{"formula": "iridium", "sg": "Fm-3m", "case": "cleavage fracture on a (111) plane decorated with Zn_Ir substitutional defects, 3.91 Zn per nm² or 1 per 4 primitive cells of the plane, neutral cell, cut between atomic planes 2.22 Å apart", "xc": "PBEsol on rescaled r2SCAN geometries", "remark": "not checked against measurements", "change in rigid work of separation per Zn atom relative to the pure crystal [eV]": -0.25, "σ_max of the rigid traction–separation curve (estimated at the r²SCAN peak position) [GPa]": 41.8, "relative change in cohesive strength vs. the pure crystal (estimated at the r2SCAN peak-stress separation) [%]": -6.6}